First-principles data

amorphous InGaZnO4 of low density (5.53 g/cm³), O atom (bonded to 2 Ga and 1 Zn; 2.73 Å from the defect) at interstitial H (charge -1; as H on metal; nearest metals Ga at 1.5 Å, Ga at 2.7 Å, Ga at 2.8 Å, Ga at 3.2 Å and Zn at 3.3 Å) by HSE06 on r2SCAN geometries (remark: such values missed their lab check; a learned potential made the glass; usually not the lowest form at this charge; includes a lasting rearrangement of the glass) → quadrupole coupling C_Q of ¹⁷O 4.38 MHz
a Si dangling bond (backed by one Ge, one O and one Si) near the interface of SiO2 on Si0.5Ge0.5(001) strained to Si, 0.7 Å into the Si0.5Ge0.5 from interface 2, total charge 0, reaction: Si• + H2O → Si-OH + H by r²SCAN (remark: one path at one site in one model; the released atom ends up bonded, not free; the bonds that change differ from those named; only one step of a longer route, starting from an intermediate; not checked against measurements) → reverse barrier 0.83 eV
rock salt AlN with Ca on 8.33% of the cation sites and Sn on 8.33% of the cation sites, stress-free, one quasi-random Al40Ca4Sn4N48 cell by r²SCAN (remark: not checked against measurements) → lattice constant a 4.176 Å
SiO2 on the polar planes of SiC (4H polytype), C atom (bonded to 1 P at 1.80 Å and 3 Si at 1.91 to 1.92 Å; bonded to the added P; 1.4 Å into the 4H-SiC from the interface at the Si face (0001) of 4H-SiC) at a Si dangling bond (backed by three C) with P in place of the Si (charge +1; spin moment 1 μB; 0.9 Å into the 4H-SiC from the interface at the Si face (0001) of 4H-SiC) in a stack by HSE06 ΔSCF (remark: atoms' shifts narrowly missed their lab check; one small model of the interface; the mean of any spin-split line) → core-level C 1s binding-energy shift (relative to the same atom without the defect) 1.39 eV
amorphous HfO2 surface with an OH density of 6.7 nm⁻², reaction O-H* + Zr(NMe2)4 → O-Zr(NMe2)3* + HNMe2 (first ligand exchange), 1.19 nm² surface cell by ωB97M-V//r2SCAN+rVV10 (remark: not checked against measurements; one patch of a glass that a learned potential made) → adsorption energy before reaction (negative if bound) -2.25 eV, reaction energy (from the separated reactants to the separated products) -2.03 eV, reaction energy (from the separated reactants to the separated products, at the best site found) -2.50 eV, reaction energy (from the separated reactants to the adsorbed products, before desorption) -2.92 eV, desorption energy of the gaseous product 0.88 eV
unsupported 6-cation-layer Hf0.5Zr0.5O2 (-111) slab cleaved from the monoclinic P21/c phase, Hf and Zr in alternate planes, with 2 H2O taken up on each face, doped with 2 Gd for Hf and 1 O vacancy per 44 Å² cell, dopants in the second cation layer at the face with the higher vacuum level before doping by r2SCAN on r2SCAN+rVV10 geometries (remark: not checked against measurements) → solution energy (taking up bixbyite Gd2O3 and giving off monoclinic HfO2) 0.500 eV per Gd
Cu (copper) (space group Fm-3m), ordered Ga-for-Cu substitution (1 per 16 Cu sites), neutral Cu15Ga cell of space group Im-3m, uniaxial tension along [110], other stress components relaxed by RPBE (remark: not checked against measurements; earlier instabilities weren't tested) → ideal tensile strength (first peak of the true stress) 4.20 GPa, engineering tensile strain at the peak stress 7.5 %, change in the ideal tensile strength from the pure host's -5.1 %
adsorbed CO on the Al/Ru-terminated (110) surface of RuAl, surface cell area 1.01 nm² by rev-vdW-DF2 (remark: not checked against measurements) → mean adsorption energy per adsorbate (negative if bound) (1.0 per nm²) -2.26 eV, mean adsorption energy per adsorbate (negative if bound) (3.9 per nm²) -2.31 eV, mean adsorption energy per adsorbate (negative if bound) (5.9 per nm²) -2.31 eV, mean adsorption energy per adsorbate (negative if bound) (7.9 per nm²) -2.27 eV, mean adsorption energy per adsorbate (negative if bound) (8.9 per nm²) -2.13 eV, mean adsorption energy per adsorbate (negative if bound) (9.9 per nm²) -2.01 eV